First-principles data

a-InGaZnO (In:Ga:Zn = 5:1:6), O atom (neighbours Ga at 1.86 Å (which has 4 O), Ga at 1.92 Å (3 O), In at 2.11 Å (6 O); 3.03 Å from the defect) at an O vacancy with one H 2.7 Å away (charge -1; as H on metal; the missing O was bonded to 1 In, 1 Ga and 1 Zn; the metals nearest to the vacant site are Ga at 1.6 Å, Zn at 1.7 Å, In at 2.3 Å, Zn at 3.2 Å and Zn at 3.7 Å) by HSE06 ΔSCF on r2SCAN geometries (remark: not checked against measurements; a learned potential made the glass; it may ionize in a larger cell; metals trap two of the electrons, and in HSE06 such forms are almost never as stable as charge +1; without the cell's charged background, about 0.2 eV higher per unit of positive charge) => O 1s core-level binding energy shift relative to the O average in the defect-free film 0.24 eV
amorphous gallium zinc oxide with an atomic Ga:Zn ratio of 1:5, Zn atom (bonded to 4 O at 1.92 to 2.13 Å), melt-quench model no. 5, without defects by LAK on r2SCAN geometries (remark: such values missed their lab check; a learned potential made the glass) => ⁶⁷Zn C_Q 29.6 MHz
tetragonal ordered AlSb0.5As0.5 in P-4m2, point defect Mn_i, ordered alloy, elemental reference states for all atomic chemical potentials by r2SCAN+rVV10 with HSE06 band edges (remark: a lower state may be missing; not checked against measurements) => defect formation enthalpy with the Fermi energy at midgap 1.21 eV, equilibrium charge state for a mid-gap Fermi level 2 e
bare CoSi2(111), ending in a Si-Co-Si trilayer, ordered monolayer of the phosphonic acid C18H39O3P (R-PO(OH)2 → RPO3H* + ½ H2, R = octadecyl) by r2SCAN+rVV10 on rev-vdW-DF2 geometries (remark: this kind of calculation missed its lab check; at one density or more, a proton has passed between the heads, so the equation gives their average form; at one density or more, includes a rearrangement of the surface) => preferred areal density based on per-molecule energy (3.28 versus 4.1) 4.10 molecules/nm²
AlAs (aluminum arsenide), H_i-C_As complex, charge -2, C2v symmetry, local vibrational mode: the highest of 14, an asymmetric Al-H-Al stretch by r2SCAN => ν_harm 1286 cm^-1, harmonic wavenumber for a supercell of 64 lattice sites with single-k-point sampling 1287 cm^-1, harmonic wavenumber with deuterium substituted for the hydrogen atom of the defect 914 cm^-1
cubic TiC (titanium carbide) in Fm-3m, point defect Cr_Ti by r2SCAN (remark: not checked against measurements) => defect formation energy of dissolved Cr, chemical potentials fixed by bulk Cr and bulk Ti 2.46 eV
SiO2(101) (α-cristobalite, 4.9 single silanols/nm²), reaction O-SiH2(NHtBu)* + N2O → O-SiH(NHtBu)(OH)* + N2 (oxidant's insertion; following O-H* + SiH2(NHtBu)2 → O-SiH2(NHtBu)* + tBuNH2; the grafted Si is bonded to one O of the surface), 1.63 nm² supercell by RPBE//r2SCAN+rVV10 (remark: not checked against measurements; a lower path may exist) => forward barrier from the adsorbed state 1.96 eV, energy of the transition state with respect to the infinitely separated reactants 2.15 eV, reverse barrier from the adsorbed products 5.69 eV, overall activation energy (maximum energy increase from any state to any later state, including desorption) 2.15 eV
uncovered Co(0001) surface, reaction Cu(acac)2 → Cu(acac)* + acac* (dissociative adsorption), 0.84 nm² surface cell by r2SCAN+rVV10 (remark: a bond of the adsorbed molecule has already changed) => zero-point vibrational energy (ZPVE) correction to the adsorption energy of the reactant before it reacts -0.05 eV
amorphous GeSe, reaction Ge-Ge + NH3 → Ge-NH2 + H-Ge of one molecule with one Ge-Ge bond, mean over 3 typical bonds by rev-vdW-DF2 on r2SCAN+rVV10 geometries (remark: the same calculation in r2SCAN+rVV10 missed its lab check on reaction energies; a learned potential made the glass; many such bonds gave no path; at some sites the attacked bond doesn't fully break; at some sites it includes a lasting rearrangement of the glass) => E(product) − E(empty glass) − E(free molecule) 1.83 eV
fluorinated monoclinic HfO2(001) with 7.6 bridging F per nm², recoil ejection of F from the surface, cell 1.06 nm², 0 K, highest F in the slab (2 F-Hf bonds to the surface) recoiling with 13.85 eV at 50° from the outward normal, azimuth random and open, single trajectory by r2SCAN molecular dynamics => potential energy change at 6.95 fs 1.47 eV, potential energy change at 14.51 fs 3.63 eV, potential energy change at 22.83 fs 4.87 eV, potential energy change at 32.76 fs 5.69 eV, potential energy change at 43.23 fs 6.37 eV, potential energy change at 54.14 fs 6.84 eV
intermediate in the aqueous cleavage of the Si-N bond of Si(CH3)2(NH2)-NHSiH3 (a cluster model of SiCN) by F⁻ with NH4⁺, 3 further explicit waters, etchant at 1 mol/L, its parts already together, associative path; at this point: adduct by ωB97M-V/SMD//B3LYP-D4 => Si-N Wiberg bond order (bond to the leaving group) 0.30, IAO charge on the central Si atom 1.64 e, IAO-derived partial atomic charge on the N being displaced -0.97 e, Si-F WBO (newly formed bond) 0.47
Σ3 (112)[1-10] symmetric tilt CSL boundary in CsCl-type RhAl with Al substituted by Ni, solute concentration at the boundary of 1 atom/0.87 nm² by PBEsol (remark: not checked against measurements) => E_seg,min (from a substitutional site in bulk RhAl, negative if bound) -0.26 eV
amorphous indium zinc oxide with an atomic In:Zn ratio of 1:5, O atom (bonded to 4 Zn; 3.22 Å from the defect) at interstitial H (charge +1; as a hydroxyl; nearest metals In at 2.5 Å, Zn at 2.5 Å, Zn at 2.6 Å, Zn at 2.8 Å and Zn at 2.8 Å) by r2SCAN (remark: not checked against measurements; a learned potential made the glass; includes a lasting rearrangement of the glass; without the cell's charged background, about 0.2 eV higher per unit of positive charge; with the core hole its sign may differ) => O 1s binding energy shift in the initial-state approximation, relative to the O mean in the pristine film 0.26 eV, initial-state contribution to the O 1s binding energy shift, referenced to the same atom with no defect present 0.09 eV
cleavage of the Co(OAc)2–OAc bond in gas-phase Co(OAc)3 by PBE0-D3(BJ)//ωB97X-D3(BJ) (remark: not checked against measurements) => dissociation energy at 0 K 1.89 eV
a-InGaZnO (In:Ga:Zn = 1:4:1), In atom (bonded to 6 O at 2.08 to 2.44 Å), melt-quench model no. 7, without defects by r2SCAN with semicore states (remark: such values missed their lab check, which had only other elements; a learned potential made the glass; the sign means little, as η is near 1) => ¹¹⁵In NMR quadrupolar coupling parameter C_Q -291 MHz
luzonite Ga0.75Al0.25As in P-43m, point defect Ca_Ga, alloy with ordered site occupancies, growth conditions best suited to forming the defect, μ_Ca − μ_Ca(elemental) = -2.56 eV, μ_Ga − μ_Ga(elemental) = -0.87 eV by r2SCAN with HSE06 band edges (remark: not checked against measurements) => defect formation energy ΔH_D,q (q = 0, E_F = E_V) 2.46 eV, defect formation energy ΔH_D,q (q = -1, E_F = E_V) 2.69 eV, defect formation enthalpy with the Fermi energy at midgap 1.85 eV
amorphous indium gallium oxide with an atomic In:Ga ratio of 1:5, In atom (bonded to 6 O; 2.79 Å from the defect) at interstitial H (charge +1; as a hydroxyl; nearest metals Ga at 2.5 Å, In at 2.6 Å, Ga at 2.6 Å, Ga at 2.7 Å and In at 2.8 Å) by r2SCAN (remark: such values missed their lab check, which had only other elements; a learned potential made the glass) => ¹¹⁵In NMR quadrupolar coupling parameter C_Q 138 MHz, quadrupolar asymmetry parameter η_Q 0.89
trigonal Ni2Al3 in P-3m1, freestanding (11-20) thin film (t = 1 nm), 5-monolayer film, J ∥ [1-100], 300 K by RPBE on rescaled r2SCAN geometries (remark: not checked against measurements) => ballistic conductance per width G/W at -0.2 eV relative to the Fermi level 8.54 G₀/nm, ballistic conductance per width G/W at -0.1 eV relative to the Fermi level 8.11 G₀/nm, ballistic conductance per width G/W at +0.1 eV relative to the Fermi level 6.51 G₀/nm, ballistic conductance per width G/W at +0.2 eV relative to the Fermi level 6.89 G₀/nm
Nb adatom on a freestanding 2H-WS2 monolayer by r2SCAN+rVV10 (remark: such values missed their lab check) => (2+/+) level relative to the valence band maximum -0.22 eV, (2+/+) level's depth below the conduction band minimum 2.19 eV, vacuum-aligned ε(+2/+1) -6.17 eV
amorphous gallium zinc oxide with an atomic Ga:Zn ratio of 1:1, Ga atom (with a share of the trapped electrons; neighbours O at 1.89, 1.89 and 1.95 Å; nearest metal Ga at 2.64 Å; 1.67 Å from the defect) at an O vacancy (charge 0; the missing O was bonded to 3 Ga; nearest metals Ga at 1.6 Å, Ga at 1.7 Å, Ga at 2.4 Å, Zn at 3.0 Å and Zn at 3.4 Å) by LAK ΔSCF on r2SCAN geometries (remark: not checked against measurements; a learned potential made the glass) => Ga 2p core-level binding energy shift relative to the Ga average in the defect-free film -0.22 eV
bimolecular gas-phase exchange Hf(CH3O)4 + SiH2Cl2 → Hf(CH3O)3Cl + SiH2ClOCH3 by PW6B95-D3(BJ)//ωB97X-D3(BJ) (remark: not checked against measurements) => enthalpy of the singlet transition state for step 2 of 2 relative to the separated reactants at 298 K -26.2 kJ/mol
amorphous Al2O3 surface at a coverage of 7.2 OH per nm², C atom (bonded to N and 3 C) of intact adsorbed Ta(NtBu)(NEt2)3, θ = 0.45 nm⁻² by HSE06 ΔSCF on r2SCAN+rVV10 geometries (remark: not checked against measurements; one small patch, and a learned potential made the glass; the surface is metastable, as it has a lower form; at best metastable, as a reacted form is lower) => core-level C 1s binding-energy shift (relative to C bonded to N and 3 C in gaseous Ta(NtBu)(NEt2)3) -0.50 eV
bare wurtzite ZnO(10-10), ordered monolayer of the thiol C2H6S (R-SH → RS* + H*, R = ethyl, H* on a surface anion), packing density 4.47 molecules/nm², 3 per supercell by rev-vdW-DF2 => average number of bonds to the surface 1.67 per molecule, average S–Zn bond length (molecule–surface) 2.41 Å
fluorinated monoclinic HfO2(-111), with 18.3 F per nm², reaction Hf* + 4 F* + 3 H(Me2amd)(g) → Hf vacancy + HfF(Me2amd)3(g) + 3 HF(g) (Me2amd = N,N'-dimethylacetamidinate) at a top Hf atom (originally bonded to 6 F; already out on the surface, 6.3 Å from its lattice site), in a rebuilt form of the surface, 1.31 nm² cell by rev-vdW-DF2//r2SCAN+rVV10 (remark: r2SCAN+rVV10 missed its lab check on which materials etch; the surface has many rebuilt forms, and lower ones may exist; the surface is metastable, as it has a lower form) => total reaction energy per atom removed 3.33 eV
reaction Hf(cyclo[CCHCHCHCH])Cl3* → HfCl3* + cyclo[CCHCHCHCH]* on Hf/N-terminated HfN(100) by harmonic transition-state theory on RPBE//rev-vdW-DF2 => log10 of the forward rate constant in s⁻¹ at 200 °C -9.4, log10 of the forward rate constant in s⁻¹ at 300 °C -5.5, log10 of the forward rate constant in s⁻¹ at 400 °C -2.7, log10 k_b (s⁻¹ per site, unit coverages) at 300 °C 4.9
short-circuited Pt/BaTiO3/Pt heterostructure (tetragonal P4mm film, all layers (001)-oriented), 17 cation planes, BaO termination, platinum (fcc) strained to fit the film, abrupt single-domain model, strontium replacing every outermost cation at the top interface, polarization pointing away from the top by r2SCAN+rVV10 (remark: not checked against measurements) => Φ_n(top interface) − Φ_n(stoichiometric top interface) 0.29 eV
bond scission in SiH3Cl* giving SiH3* + Cl* on Si-terminated tetragonal WSi2(112) after adsorption of an additional 14.5 Si atoms nm⁻², surface cell area 1.24 nm² by r2SCAN+rVV10//rev-vdW-DF2 (remark: the same calculation in rev-vdW-DF2 missed its lab check on clean surfaces' barriers; the search may have missed a lower arrangement of the layer) => transition-state energy relative to the gas-phase reactant -0.02 eV, ΔE_TS relative to the clean surface (gas-phase reference for both) 0.01 eV
gas-phase ligand exchange Rh(C2H4)2(acac) + AlCl3 → Rh(C2H4)2Cl + Al(acac)Cl2, acac: acetylacetonate by ωB97M-V//ωB97X-D3(BJ) (remark: not checked against measurements) => enthalpy of the singlet transition state for step 1 of 2 relative to the separated reactants at 298 K -36.6 kJ/mol
4H-SiC(000-1) with one H on each top C atom, after adsorbing 12.2 O per nm², removal of one surface atom as Si(g), 0.98 nm² surface cell by RPBE//r2SCAN+rVV10 (remark: not checked against measurements; a rebuilt layer, which a real surface needn't reach; an upper bound; on the hexagonally stacked one of this polytype's two terraces) => energy of removal at the most favourable site found, using surface ligands where any are needed 11.82 eV
H migration in bulk Rh by r2SCAN+rVV10 (remark: the same calculation in r2SCAN missed its lab check) => interstitial H migration barrier 0.41 eV
short-circuited MoN/wz-Al0.86Sc0.14N/MoN heterostructure (N-terminated electrodes, all layers (0001)-oriented), 8 cation layers, ordered alloy with the minority cation in zigzag chains, NiAs-structure MoN electrodes strained to the film's in-plane lattice, abrupt interfaces, single domain, layer 1 at the interface the polarization points away from by r2SCAN+rVV10 (remark: not checked against measurements; an electrode reconstructed) => out-of-plane polar displacement of cations relative to anions in cation layer 1 0.46 Å, out-of-plane polar displacement of cations relative to anions in cation layer 2 0.57 Å, out-of-plane polar displacement of cations relative to anions in cation layer 3 0.57 Å, out-of-plane polar displacement of cations relative to anions in cation layer 4 0.57 Å, out-of-plane polar displacement of cations relative to anions in cation layer 5 0.57 Å, out-of-plane polar displacement of cations relative to anions in cation layer 6 0.57 Å
rearranged surface-fluorinated rutile TiO2(110) slab (terminal F_t and bridging F_br) with HF adsorbed at an areal density of 5.2 nm⁻², removal of one surface atom as TiF4(g), 1.15 nm² surface cell by RPBE//r2SCAN+rVV10 (remark: not checked against measurements; a rebuilt layer, which a real surface needn't reach; an upper bound; sensitive to the slab's thickness) => energy of removal at the most favourable site found, using surface ligands where any are needed 0.03 eV